| compound | symmetry | method | result |
|---|---|---|---|
| Ir2Be(112) slab | I4/mcm, no. 140 | PBE | WF 5.20 eV |
| laurionite-type strontium hydroxide iodide | - | r²SCAN+rVV10 | theoretical E_g^dir 4.60 eV |
| ThZrIr2Sb2 | I-42d, no. 122 | r²SCAN+D4 | formation energy -1.03 eV atom⁻¹ |
| K2PtCl4 (dipotassium tetrachloroplatinate) | P4/mmm, no. 123 | HSE06 | theoretical E_g^dir 3.38 eV |